With harmonic transition-state theory on r2SCAN+rVV10//rev-vdW-DF2, we obtain for SiCl2CH3* decomposition to CH3* + SiCl2* on an Ni-terminated δ-Ni2Si(100) slab with axes labelled so that b < a < c (remark: the same calculation in rev-vdW-DF2 missed its lab check on barriers) a log10(kf/s⁻¹) at 200 °C of 3.5, a log10(kf/s⁻¹) at 300 °C of 5.1, a log10(kf/s⁻¹) at 400 °C of 6.2 and a common logarithm of the rate constant of the back reaction in s⁻¹ per site, at 300 °C and unit coverages of 9.7.
With r2SCAN+rVV10, we obtain for an α-phase In2Se3 monolayer (at -4% biaxial strain, uniform polarization reversal at fixed lattice) (remark: not checked against measurements; rough) a barrier out of a deeper well on the path of 101 meV per 5-atom cell.
Calculations on oxygen at the Σ5 [001](210) symmetrical tilt grain boundary in fcc rhodium (interstitial, 3.1 solute atoms per nm²) with r2SCAN + Landauer transport (remark: this method missed its lab check on pure metals' clean boundaries; may not be converged) yield an added area-specific resistance vs. the undoped boundary of 0.111 fΩ m², an area-normalized resistance of 0.420 fΩ m², an electron reflection coefficient R (mean) of 49.7 % and a Landauer–Büttiker conductance per unit area of 1.183 ×10¹⁵ S/m².
Calculations on cyclo[CCHCHCHCHCH] adsorbed on Al-terminated γ-TiAl(110) with rev-vdW-DF2 yield a Bader charge on the adsorbate (net) of -0.88 e, a ΔΦ upon adsorption (1 adsorbate per 1.37 nm²) of -0.42 eV and a top harmonic vibrational frequency of the adsorbed species of 3096 1/cm.
With HSE06-D3(BJ)//r2SCAN+rVV10, we obtain for the etch step *La + *OH + HBr(g) → *La-Br + H2O(g) (HBr turning OH into H2O) on hydroxylated hexagonal La2O3(0001), with 10.0 OH per nm² (1.20 nm² cell) (remark: not checked against measurements; a better way to the gas may need less; the surface has many forms, and lower ones may exist; the surface is metastable, as it has a lower form) an energy change on desorption of the gaseous product of 0.36 eV.
Calculations on the reaction IrCl3* + AlH2* → AlH2Cl* + IrCl2* on Ir(111) with harmonic transition-state theory on r2SCAN+rVV10//rev-vdW-DF2 (remark: the same calculation in rev-vdW-DF2 missed its lab check on barriers; a bond is so stretched that an adsorbate may be little more than its pieces; no saddle, as the path falls straight to the products) yield a base-10 logarithm of the per-site forward rate constant in s⁻¹ at 200 °C and unit coverages of 9.6, a base-10 logarithm of the per-site forward rate constant in s⁻¹ at 300 °C and unit coverages of 10.2, a base-10 logarithm of the per-site forward rate constant in s⁻¹ at 400 °C and unit coverages of 10.6 and a common logarithm of the rate constant of the back reaction in s⁻¹ per site, at 300 °C and unit coverages of -3.8.
Calculations on the gas-phase reaction NiCl2 + SiH4 → NiHCl + SiH3Cl with ωB97M(2)//PBE0-D3(BJ) (remark: not checked against measurements; the saddle lies below the separated products; oxidative addition wasn't searched) yield a single-step enthalpy barrier at 298 K from separated reactants of 55.3 kJ/mol.
Calculations on Mg at the coincidence interface of Rh(111) with Ti-terminated TiN(111) (one solute atom per 1.00 nm², matched at 16:13 surface cells, rotated by 13.9°, TiN strained by -0.4% and -0.4%) with r²SCAN (remark: not checked against measurements; an idealized interface, with no sites tried inside the TiN; the conductor would break within itself first) yield a free-surface segregation energy of a solute from a substitutional site in bulk Rh to the TiN fracture surface (negative if bound) of 0.58 eV.